First-principles data

According to ωB97X-D3(BJ), gaseous SiOF(OH)⁺ (doublet, cation of: fluoro(hydroxo)oxosilicon) has a charge on the Si atom from Hirshfeld population analysis (HPA) of 1.01 e, a partial charge (Hirshfeld) of the lone O on central Si of -0.01 e, a charge on the F atom from Hirshfeld population analysis (HPA) of -0.07 e, a hydroxo ligand Hirshfeld charge q(OH) of 0.08 e, a spin population (Hirshfeld) of the silicon atom of 0.06 and a Hirshfeld ρs of the terminal O at the central Si of 0.91.

According to rev-vdW-DF2, Pt(MeCp)Me3 adsorbed on bare Cu(111) (coverage 1.14 per nm², intact) (remark: the same calculation in r2SCAN+rVV10 missed its lab check) has an energy of adsorption, negative when adsorption is favorable of -0.71 eV.

At the PBEsol ΔSCF on HSE06 geometries level, an O atom (bonded to 1 H at 0.97 Å, 2 Zn at 1.99 to 2.02 Å and 1 In at 2.28 Å; bonded to the added H; 1.0 Å into the amorphous InGaZnO4 from the interface) at interstitial H (charge +1; 0.1 Å into the amorphous InGaZnO4 from the interface) in a stack of a-SiO2-coated a-InGaZnO4 (model structure 2) (remark: atoms' shifts narrowly missed their lab check; one small model of the interface) shows an O 1s chemical shift from the average binding energy in the bulk-like region of the amorphous InGaZnO4 in the absence of the defect of 2.45 eV, an initial-state O 1s CLS vs. the mean line of the defect-free a-InGaZnO4 interior of 1.64 eV and an O 1s final-state shift, referenced to the mean peak position in the interior of the pristine amorphous InGaZnO4 of 0.81 eV.

According to PBE0-D3(BJ)//ωB97X-D3(BJ), the appearance of F⁺ from gaseous NbF3Cl2 under electron impact (co-products: NbF2Cl2 + 2 e⁻) (remark: not checked against measurements) has a thermodynamic threshold energy at 0 K of 22.18 eV.

At the HSE06 ΔSCF on r²SCAN+rVV10 geometries level, a surface O atom (bonded to Si, and to Sn of the adsorbate; 0.4 Å below the adsorbate-free surface's top heavy atom) beside the adsorbed product of the step O-Sn(NMe2)3* → O-SnH(NMe2)2* + MeN=CH2 (earlier: Sn(NMe2)4 binds at O-H and loses NMe2 as HNMe2) on (101)-oriented α-cristobalite SiO2 with a single-silanol surface concentration of 4.9 × 10¹⁴ cm⁻² (coverage 0.61 per nm²) (remark: its lab check passed, but had no case like this; the product may have lower forms) shows an O 1s binding energy (referenced to the vacuum level of the adsorbate-free surface, calibrated to one measured line) of 537.08 eV and an EB(O 1s) − EB(substrate O 1s) of -0.87 eV.

According to r²SCAN+rVV10, dicarbonyl(methylcyclopentadienyl)(nitrosyl)molybdenum adsorbed on AlN(0001) with 75% of the surface Al atoms bearing NH2 and 25% bearing NH3 (1.00 nm² cell) (remark: the polar slab has an unscreened field) has a shortest adsorbate–surface H–N distance (H of the adsorbate, N of the surface) of 2.33 Å and a net Bader charge of the adsorbed molecule of -0.03 e.

According to RPBE + transition-state theory with r²SCAN vibrations, a vacancy on the Ti sublattice at the Si-terminated (111) facet of TiSi2 (C54) (ideal cut, with a the shortest axis and c the longest) (remark: the same calculation in r2SCAN missed its lab check on pure metals' adatoms; a lower path may exist; another, rearranged cut of this plane is lower) has a base-10 logarithm of the defect diffusion coefficient (cm²/s) parallel to [-110] at 300 °C of -22.6, a log10 of the mass-transfer surface diffusivity δs·Ds in cm^3/s along [-110] at 100 °C, stoichiometric composition of -55.1, a log10 of the mass-transfer surface diffusivity δs·Ds in cm^3/s along [-110] at 300 °C, stoichiometric composition of -38.2 and a log10 of the mass-transfer surface diffusivity δs·Ds in cm^3/s along [-110] at 400 °C, stoichiometric composition of -33.5.

At the r²SCAN on r²SCAN+rVV10 geometries level, an Al atom (bonded to 3 Cl, and to 3 O of the surface) of intact adsorbed AlCl3 on (111) facet of MgO, hydroxylated to 13.1 bridging OH per nm² (coverage 1.09 per nm²) shows a ground-state Bader charge of Al of 2.46 e, a q_Bader(Al) with the core hole (hole charge included) of 2.67 e and a Bader electron gain ΔN of the adsorbate in response to core ionization (overestimates the transferred charge) of 0.30.

According to r2SCAN meta-GGA, an In atom (neighbours O at 2.03, 2.07, 2.12, 2.15 and 2.26 Å; nearest metal Ga at 2.97 Å) in amorphous 1:4:1 indium-gallium-zinc oxide (defect-free, quenched sample 1) (remark: not checked against measurements; a learned potential made the glass) has an initial-state In 1s core-level shift (CLS) from the mean In binding energy in the defect-free film of 0.01 eV.

At the B2GP-PLYP-D3(BJ)//ωB97X-D3(BJ) level, the gas-phase ion-pair formation e⁻ + InMe2Ph → InMe2⁺ + Ph⁻ + e⁻ (remark: not checked against measurements) shows a thermodynamic threshold energy at 0 K of 7.98 eV.

According to rev-vdW-DF2, the surface reaction Rh(CH3)F5(ads) + H(ads) → RhF5(ads) + CH4(ads) on Al/Rh-terminated RhAl(110) (remark: this method puts whole depositions too far uphill) has a ΔE of reaction with adsorbates at infinite separation of -1.40 eV.

At the r2SCAN meta-GGA level, fcc Al(100) with one adsorbed F atom per cell (128 Å² surface cell) shows an average Al–F bond length between deposited atoms and the substrate of 1.86 Å.